Simulation summary

Task: estimate the DFT-r2SCAN result for orthorhombic CuLaO3 in Ama2, orthorhombic.
Answer: u_rms(La) along a at 298 K 0.066 angstrom, u_rms(La) along b at 298 K 0.070 angstrom, rms thermal displacement of La atoms parallel to c at 298 K 0.069 angstrom, u_rms(Cu) along a at 298 K 0.060 angstrom, u_rms(Cu) along b at 298 K 0.065 angstrom and rms thermal displacement of Cu atoms parallel to c at 298 K 0.079 angstrom

Task: estimate the DFT-r2SCAN result for nadorite (PbSbO2Cl).
Answer: u_rms(Pb) along a at 298 K 0.106 angstrom, u_rms(Pb) along b at 298 K 0.107 angstrom, rms thermal displacement of Pb atoms parallel to c at 298 K 0.104 angstrom, u_rms(Sb) along a at 298 K 0.094 angstrom, u_rms(Sb) along b at 298 K 0.090 angstrom and rms thermal displacement of Sb atoms parallel to c at 298 K 0.078 angstrom

Q: What does DFT-r2SCAN give for monoclinic ZrSi2O6 in C2/c, monoclinic?
A: The u_rms(Zr) along a at 298 K is 0.064 angstrom, the u_rms(Zr) along b at 298 K is 0.064 angstrom, the rms thermal displacement of Zr atoms parallel to c at 298 K is 0.069 angstrom, the u_rms(Si) along a at 298 K is 0.066 angstrom, the u_rms(Si) along b at 298 K is 0.078 angstrom and the rms thermal displacement of Si atoms parallel to c at 298 K is 0.066 angstrom.

Task: estimate the DFT-r2SCAN result for orthorhombic PtK2S2 in Immm, orthorhombic.
Answer: u_rms(S) along a at 298 K 0.090 angstrom, u_rms(S) along b at 298 K 0.096 angstrom and rms thermal displacement of S atoms parallel to c at 298 K 0.131 angstrom

Q: What does DFT-r2SCAN give for orthorhombic PdK2S2 in Immm, orthorhombic?
A: The u_rms(K) along a at 298 K is 0.134 angstrom, the u_rms(K) along b at 298 K is 0.145 angstrom, the rms thermal displacement of K atoms parallel to c at 298 K is 0.128 angstrom, the u_rms(Pd) along a at 298 K is 0.080 angstrom, the u_rms(Pd) along b at 298 K is 0.098 angstrom and the rms thermal displacement of Pd atoms parallel to c at 298 K is 0.104 angstrom.

Q: What does DFT-r2SCAN give for Al2GeO4F2 in Pnma?
A: The u_rms(O) along a at 298 K is 0.067 angstrom, the u_rms(O) along b at 298 K is 0.063 angstrom, the rms thermal displacement of O atoms parallel to c at 298 K is 0.070 angstrom, the u_rms(F) along a at 298 K is 0.082 angstrom, the u_rms(F) along b at 298 K is 0.080 angstrom and the rms thermal displacement of F atoms parallel to c at 298 K is 0.080 angstrom.

Q: What does DFT-r2SCAN give for tetragonal PtRb2H4 in P42/mnm, tetragonal?
A: The rms thermal displacement of Rb atoms parallel to c at 298 K is 0.178 angstrom, the 298 K rms displacement ⟨u_⊥c²⟩^(1/2) of rubidium atoms is 0.166 angstrom, the rms thermal displacement of Pt atoms parallel to c at 298 K is 0.152 angstrom, the 298 K rms displacement ⟨u_⊥c²⟩^(1/2) of platinum atoms is 0.141 angstrom, the rms thermal displacement of H atoms parallel to c at 298 K is 0.202 angstrom and the 298 K rms displacement ⟨u_⊥c²⟩^(1/2) of hydrogen atoms is 0.222 angstrom.

Task: estimate the DFT-r2SCAN result for soda niter (NaNO3).
Answer: rms thermal displacement of Na atoms parallel to c at 298 K 0.145 angstrom, 298 K rms displacement ⟨u_⊥c²⟩^(1/2) of sodium atoms 0.135 angstrom, rms thermal displacement of N atoms parallel to c at 298 K 0.135 angstrom, 298 K rms displacement ⟨u_⊥c²⟩^(1/2) of nitrogen atoms 0.125 angstrom, rms thermal displacement of O atoms parallel to c at 298 K 0.182 angstrom and 298 K rms displacement ⟨u_⊥c²⟩^(1/2) of oxygen atoms 0.150 angstrom

Q: What does DFT-r2SCAN give for monoclinic Y3ONSe2 in C2/m, monoclinic?
A: The u_rms(N) along a at 298 K is 0.075 angstrom, the u_rms(N) along b at 298 K is 0.076 angstrom, the rms thermal displacement of N atoms parallel to c at 298 K is 0.084 angstrom, the u_rms(Se) along a at 298 K is 0.106 angstrom, the u_rms(Se) along b at 298 K is 0.078 angstrom and the rms thermal displacement of Se atoms parallel to c at 298 K is 0.088 angstrom.

Task: estimate the r2SCAN+rVV10 result for orthorhombic barium copper tin selenide in Ama2, orthorhombic.
Answer: u_rms(Ba) along a at 298 K 0.110 angstrom, u_rms(Ba) along b at 298 K 0.104 angstrom, rms thermal displacement of Ba atoms parallel to c at 298 K 0.126 angstrom, u_rms(Cu) along a at 298 K 0.130 angstrom, u_rms(Cu) along b at 298 K 0.142 angstrom and rms thermal displacement of Cu atoms parallel to c at 298 K 0.134 angstrom

Task: estimate the DFT-r2SCAN result for barytocalcite Ba0.5Ca0.5CO3.
Answer: u_rms(C) along a at 298 K 0.088 angstrom, u_rms(C) along b at 298 K 0.094 angstrom, rms thermal displacement of C atoms parallel to c at 298 K 0.096 angstrom, u_rms(O) along a at 298 K 0.112 angstrom, u_rms(O) along b at 298 K 0.115 angstrom and rms thermal displacement of O atoms parallel to c at 298 K 0.129 angstrom

Q: What does r2SCAN+rVV10 give for rhombohedral indium sesquiselenide in R-3c, rhombohedral?
A: The rms thermal displacement of In atoms parallel to c at 298 K is 0.130 angstrom, the 298 K rms displacement ⟨u_⊥c²⟩^(1/2) of indium atoms is 0.110 angstrom, the rms thermal displacement of Se atoms parallel to c at 298 K is 0.111 angstrom and the 298 K rms displacement ⟨u_⊥c²⟩^(1/2) of selenium atoms is 0.100 angstrom.